Calculated properties

- monoclinic Cd₃Zn₃S₂Te₄ (Cm), +1.5% biaxial strain parallel to (001): DFT-HSE06 length of lattice vector a 22.90 Å, b-axis length 4.379 Å, cell parameter along the c axis 7.020 Å, ρ_calc 5.228 g/cm3, mean nearest-neighbour (NN) spacing 2.565 Å, d_min(S–first shell) 2.378 Å
- monoclinic Zn₅Ag₃Al₄ (Cm): DFT-PBEsol (remark: doubtful: the cell and its end members may not have kept one structure) energy relative to the composition-weighted average of Ag₂Al and Zn₂Al in their Cmcm forms -14.31 meV atom⁻¹
- tetragonal Si₃CGe₂ (I4̄m2), ε_[110] = -3.6%, uniaxial: r2SCAN+rVV10 DOS near EF (about ±0.2 eV) 0.059 states/eV per atom, E(ε) − E(0) 10.27 meV atom⁻¹, uniaxial stress (tension positive) -5.153 GPa
- rhombohedral Mg₃Zr₂ (R3̄m), +1% biaxial strain parallel to (0001): DFT-HSE06 softest optical mode frequency at q = 0 (negative if unstable) 64.63 1/cm
- tetragonal SrAl₂S₄ (I422): HISS softest optical mode frequency at q = 0 (negative if unstable) 63.63 1/cm
- ScAl3N4 (Pm), +2% biaxial strain in the (100) plane: DFT-r2SCAN V/N 11.5 Å^3/atom
- orthorhombic NbTa₃Ru₂ (Amm2): DFT (LDA) (remark: doubtful: it includes the strain energy of another functional's geometry) formation energy per atom -0.23 eV/atom
- InB3P2Sb2 (P-4m2): PET-MAD-S 1.6 (machine-learned potential) (remark: without LO-TO splitting) highest optical phonon frequency at Γ 671 1/cm
- cubic IrPd₃ (Pm3̄m): DFT-r2SCAN length of lattice vector a 3.884 Å, ρ_calc 14.50 g/cm3, mean nearest-neighbour (NN) spacing 2.746 Å
- CsVS3 (C2221): DFT-HSE06 effective mass of electrons 0.34 m_e
- monoclinic Cs₈AsPI₂ (C2/m): mBEEF (remark: doubtful: it includes the strain energy of another functional's geometry) formation energy per atom -0.82 eV/atom
- hexagonal Ta₂IrAl₃ (P6₃/mmc): r2SCAN+rVV10 formation energy per atom -0.64 eV/atom
- orthorhombic WMo₃Te₈ (Imm2), -1.5% biaxial strain parallel to (010): r2SCAN+rVV10 longest center-to-vertex distance in the Mo coordination polyhedron 2.713 Å, ε⊥ (normal to the (010) plane) 0.872 %
- RbKNaSb (F-43m): DFT-r2SCAN effective mass of electrons 0.14 m_e
- orthorhombic CaZn₂AlGa (F222): optB86b-vdW DOS near EF (about ±0.4 eV) 0.346 states/eV per atom
- monoclinic Lu₂ScSn₃O₆ (C2/m): DFT-PBEsol formation energy per atom -2.49 eV/atom
- K2Li2SSe (P4mm): optB88-vdW formation energy per atom -1.39 eV/atom
- trigonal Co₅Pd (P3̄m1): DFT-r2SCAN softest optical mode frequency at q = 0 (negative if unstable) 66.94 1/cm
- tetragonal Mg₃Au₂In (P4/mmm): DFT-PBEsol ρ(300 K) 7.5 uOhm cm
- AuSiAs (R3m): WC (remark: doubtful: it includes the strain energy of another functional's geometry) formation energy per atom -0.01 eV/atom
- Ga2AlP2Bi (Imm2): DFT-HSE06 (remark: doubtful: it includes the strain energy of another functional's geometry) formation energy per atom -0.31 eV/atom
- zinc-blende ZnSe (F-43m), +2.25% uniaxial strain along [110]: Stillinger-Weber (force field) E(ε) − E(0) 2.838 meV atom⁻¹, uniaxial stress (tension positive) 1.813 GPa
- rhombohedral NiAgCu₃ (R3m): MACE-MPA-0 (machine-learned potential) Hill-averaged shear modulus GH 46.08 GPa, polycrystalline Young's modulus (Hill) 123.3 GPa, stiffness matrix element C11 212.9 GPa, stiffness matrix element C12 101.2 GPa, stiffness matrix element C13 76.31 GPa, stiffness matrix element C33 211.5 GPa
- triclinic ZnAl₂SeTe₃ (P1), ε_[001] = -0.75%, uniaxial: DFT-r2SCAN softest optical mode frequency at q = 0 (negative if unstable) 66.09 1/cm, mean clamped-ion dielectric constant 6.905, mean long-wavelength refractive index 2.628
- CdGaAsS (R3m), +1% biaxial strain in the (0001) plane: evGW0@PBEsol computed Eg 1.36 eV
- Sr2PtZn3 (R-3m): DFT-HSE06 computed Eg 0.00 eV
- tetragonal V₅Mo₃ (P4/mmm): MACE-MPA-0 (machine-learned potential) stiffness matrix element C44 29.71 GPa, ν (Hill average) 0.398, longitudinal sound velocity vl (polycrystalline) 6.254 km/s, speed of sound (shear waves, polycrystal) 2.579 km/s, θD from the mean sound velocity 357.8 K
- RbScO2 (P63/mmc), at 6 GPa: DFT (LDA) (remark: without LO-TO splitting) highest optical phonon frequency at Γ 629 1/cm
- PdP2O6 (Pmna), -1.5% uniaxial strain along [100]: r2SCANh computed Eg 3.35 eV
- triclinic Rb₂LuGaBrCl₅ (P1): TM effective mass of electrons 0.73 m_e
- tetragonal Ba₂MgTe₂F₂ (P4̄m2): DFT-r2SCAN V/N 28.3 Å^3/atom
- rhombohedral YFe₂Zn (R3m): PET-OMat-S (machine-learned potential) bulk modulus B0 78 GPa